- rutile SnO2 (P42/mnm), Cr on Sn's site, charge +1, spin 1/2, about D2h symmetry, nucleus: Cr with 6 O at 1.89 to 1.90 Å, part of the defect and with the most spin: PBEsol on HSE06 geometries (remark: not checked against measurements; the ground state is unsure) nuclear quadrupole coupling e²qQ/h of ⁵³Cr -27.6 MHz